Computed values

vdW-DF3-opt1 predicts that monoclinic Cd₄TaNbN₆ in C2 has a calculated minimum direct band gap of 0.820 eV.
HSE06 hybrid DFT gives trigonal In₃Al₃P₂Sb₄ in P3m1 a calculated minimum direct band gap of 0.200 eV.
HSE06 hybrid DFT predicts that rhombohedral MgInGaO₄ in R3m (-3% biaxial strain parallel to (0001)) has a calculated minimum direct band gap of 4.025 eV.
r2SCAN meta-GGA gives hexagonal Ba₃B₂Ti₃O₁₂ in P6̄2m (+0.8% biaxial strain parallel to (0001)) a calculated minimum direct band gap of 2.987 eV.